First-principles data

RPBE//rev-vdW-DF2 predicts that the reaction Ru(acac)2(CO)2* + O* → Ru(CH3C(O)CHC(CH2)O)(acac)(CO)2* + OH* on Ru(10-15) (acac: acetylacetonate) (remark: a lower path, on which other bonds change too, may exist) has an activation barrier with respect to the separately adsorbed reactants of 1.68 eV. RPBE//rev-vdW-DF2 predicts that the reaction CHCHCHCHCHO* + O* → CHCCHCHCHO* + OH* on Mo(110) has an activation barrier with respect to the separately adsorbed reactants of 1.74 eV.